Computed values

Calculations on MnCr2S4 in C2/m with DFT (r2SCAN) yield a calculated density of 3.91 g/cm3, a ΔE vs. competing phases of 32 meV/atom and a cohesion energy of 4.22 eV per atom.

With DFT (r2SCAN), we obtain for LuScFe8B2 in P6/mmm an E_form of -0.17 eV per atom.

With r²SCAN+U, we obtain for MgNiFeRuO6 in R3 an average volume per atom of 10.3 Å3/atom.

Calculations on RbSr2AsI2 in P63/mmc with DFT (r2SCAN) yield a calculated density of 4.10 g/cm3, a ΔE vs. competing phases of 22 meV/atom and a cohesion energy of 3.31 eV per atom.

Calculations on ZnMn4S5 in I-4m2 with DFT (r2SCAN) yield a calculated energy band gap of 2.23 eV.

With r²SCAN+rVV10, we obtain for Mn2NbSi in Fm-3m an average volume per atom of 12.3 Å3/atom.

With hybrid DFT (HSE06), we obtain for NaLaTc2O6 in Pmn2_1 a largest local moment of 1.60 μ_B, a saturation magnetization of 0.00 T and an energy of the lowest non-ferromagnetic order relative to the ferromagnetic state of -248 meV per magnetic atom.

With DFT (r2SCAN), we obtain for NbVSe8 in P422 an E_form of -0.51 eV per atom.